DFT results

amorphous oxide of In and Ga in the atomic ratio 2:1, H atom (neighbours In at 1.79 Å (which has 5 O), In at 1.84 Å (5 O); nearest O at 2.24 and 2.60 Å) at an O vacancy holding one H (charge -1; as H on metal; the missing O was bonded to 2 In and 1 Ga; nearest metals Ga at 1.6 Å, In at 1.9 Å, In at 2.4 Å, In at 3.1 Å and Ga at 3.1 Å)
functional: r2SCAN meta-GGA
remark: such values missed their lab check, which had only other elements; a learned potential made the glass; metals trap two of the electrons, and in HSE06 such forms are almost never as stable as charge +1
²H quadrupole coupling constant C_Q: 0.066 MHz
asymmetry ηQ of the quadrupole coupling tensor: 0.34

β-Ga2O3 [C2/m], N on O's site next to a vacancy of O, on the O site with 4 Ga neighbours at a mean 2.01 Å and the O site with 3 Ga neighbours at a mean 1.87 Å, net spin 1 μB at charge 0 and 0 μB at charge -1, in a metastable form at charge 0
functional: DD-r2SCAN
remark: one charge is never the lowest (negative U); such barriers missed their lab check, and real ones can be far lower
ΔEb for electron capture, q = 0 (classical, from potential energy curves along the configuration coordinate): 0.17 eV
Marcus barrier height for electron trapping at the defect with charge 0: 0.19 eV

vacuum-separated Hf0.5Zr0.5O2 (001) slab containing 6 cation planes and constructed from the non-centrosymmetric orthorhombic structure (space group Pca2_1), pristine surfaces, after in-plane lattice relaxation, polar axis [001], Hf and Zr occupying alternate planes, areas and face polarity assigned from the unrelaxed cut
functional: r2SCAN+rVV10
remark: not checked against measurements; the film left that phase as it relaxed, and what it became depends on the search
energy saved by letting the in-plane lattice relax: 131.6 meV per cation

AlNi [Pm-3m], (110) cleavage through a layer of substitutional Al on Ni sites, 2.16 Al per nm² or 1 per 4 primitive cells of the plane, neutral cell, cut between atomic planes 2.02 Å apart, with Ni and Al outermost on both sides, with Al on the relaxed surface after cleaving
functional: r2SCAN meta-GGA
workfunction (of the face with Al): 4.6 eV